Calculated properties

## NbWS4, two-dimensional (2D) nanosheet, biaxial strain ε∥ = +0.8%
r2SCAN results
vacuum work function: 6.10 eV

## Mo3WS8, two-dimensional (2D) nanosheet
PBE results
vacuum work function: 5.75 eV

## molybdenum ditelluride, two-dimensional (2D) nanosheet, biaxial strain ε∥ = +6%
revPBE results
vacuum work function: 4.64 eV

## Y2CNIBr, two-dimensional (2D) nanosheet, keeping the La2CNIBr lattice
PBEsol results
remark: doubtful
vacuum work function: 4.68 eV

## NdLaTe6, sheet
LDA results
remark: doubtful
vacuum work function: 5.31 eV

## SnIn2Se4, two-dimensional (2D) nanosheet
rev-vdW-DF2 results
vacuum work function: 5.47 eV

## In2STe2, two-dimensional (2D) nanosheet
PBE results
remark: doubtful
vacuum work function: 5.67 eV

## VSnS4, two-dimensional (2D) nanosheet
PBEsol results
vacuum work function: 5.92 eV

## tantalum disulfide, two-dimensional (2D) nanosheet
PBEsol results
vacuum work function: 5.09 eV

## PtSSe, two-dimensional (2D) nanosheet
MS2 results
remark: doubtful
vacuum work function: 4.72 eV

## SnP5, two-dimensional (2D) nanosheet
PBEsol results
vacuum work function: 4.88 eV

## titanium diselenide, two-dimensional (2D) nanosheet
r2SCAN results
vacuum work function: 5.42 eV

## NiZnPCl, two-dimensional (2D) nanosheet
PBE results
remark: doubtful
vacuum work function: 4.75 eV

## TiGePTe2, two-dimensional (2D) nanosheet, biaxial strain ε∥ = +2%
rev-vdW-DF2 results
remark: doubtful
vacuum work function: 4.74 eV

## titanium trifluoride, two-dimensional (2D) nanosheet, biaxial strain ε∥ = +2%
PBEsol results
vacuum work function: 4.60 eV

## AgGaSSe, two-dimensional (2D) nanosheet
PBEsol results
remark: doubtful
vacuum work function: 5.54 eV

## VSnS2Se2, sheet, +1.5% uniaxial strain in its plane, at right angles to a shortest lattice vector
AM05 results
vacuum work function: 5.54 eV

## CdSiS3, two-dimensional (2D) nanosheet
PBE results
remark: doubtful
vacuum work function: 5.01 eV

## copper(II) chloride, two-dimensional (2D) nanosheet
r2SCAN results
remark: doubtful
vacuum work function: 6.72 eV

## ZrTiSe2Te2, two-dimensional (2D) nanosheet
HSE06 results
remark: doubtful: this k-mesh is coarse for a metal
vacuum work function: 4.71 eV

## Nb2NiS5, two-dimensional (2D) nanosheet
PBEsol results
vacuum work function: 5.69 eV

## ZrSnSe4, two-dimensional (2D) nanosheet, biaxial strain ε∥ = +2%
PW91 results
vacuum work function: 6.21 eV

## titanium trichloride, two-dimensional (2D) nanosheet
LDA results
vacuum work function: 5.35 eV

## Ca2CuO2Br2, two-dimensional (2D) nanosheet, biaxial strain ε∥ = +1.6%
r2SCAN results
vacuum work function: 5.66 eV